r²SCAN+SOC run on Hf-Zr compound HfZr2 (P6/mmm) finished: calculated band gap = 0.0 eV [experimental value: HfZr2 (phase not stated): band gap = 0 eV (a metal, no gap)]
GGA-PBEsol run on Ba2PtSe (barium platinum selenide) (R-3m) finished: calculated band gap = 1.4 eV
evGW0@r²SCAN run on Al3As2N (I-4m2), +3% (001) biaxial strain finished: calculated band gap = 1.7 eV
AK13 run on BaInAs (barium indium arsenide) (P3m1), keeping the BaInSb lattice finished: calculated band gap = 1.2 eV
GGA-PBEsol run on ClCsLi2Te (I4mm) finished: calculated band gap = 2.5 eV
optB86b-vdW run on Rb2LuScS4 (rubidium lutetium scandium sulfide) (P-3m1) finished: calculated band gap = 1.9 eV
HSE run on Al3As2LiSe2 (P-4m2) finished: calculated band gap = 2.6 eV
B3PW91 run on Al2BAs3 (P3m1), +3% biaxial strain in the (0001) plane finished: calculated band gap = 1.3 eV
GGA-PBEsol run on cubic AlN (F-43m), uniaxial strain ε = -1% along [111] finished: calculated band gap = 3.1 eV [experimental value: unstrained AlN (zincblende, F-43m): band gap = 5.34 eV]
AM05 run on MgCd2WO6 (magnesium cadmium tungsten oxide) (R3) finished: calculated band gap = 2.4 eV
GGA-PBEsol run on ScGaN2 (scandium gallium nitride) (P4/nmm) finished: calculated band gap = 0.3 eV
r²SCAN run on Ca4ClIN2 (R-3m), -1.2% (11-20) biaxial strain finished: calculated band gap = 2.6 eV